First-principles data

1. ordered Ba$_{1.75}$Sr$_{0.25}$La$_{4}$CuPtO$_{10}$ [C2/m, #12]: r2SCAN+U cell volume per atom 15.5 Å³ per atom
2. LaRu$_{2}$B$_{2}$ [Fddd, #70]: r2SCAN cell volume per atom 15.1 Å³ per atom
3. MnFe$_{6}$Ga$_{6}$ [Immm, #71]: r2SCAN cell volume per atom 13.7 Å³ per atom
4. Zn$_{24}$Ga$_{24}$AsO$_{24}$N$_{23}$ [Cm, #8]: r2SCAN cell volume per atom 11.9 Å³ per atom